Simulation summary

Within HSE, Irᵢ in alpha-quartz SiO₂ in P3₂21, No. 154 (charge +2, spin 1/2, about C1 symmetry, nucleus: O with 2 Si at 1.62 to 1.64 Å, 2.78 Å from the atom with the most spin) is found to have an atomic p spin population ρ_p (PAW sphere) of 0.020 electrons.